Computed values

Calculations on InB3SbAs3 (space group Pm) with r2SCAN (remark: without LO-TO splitting) yield a highest Γ-point phonon frequency of 659 cm-1.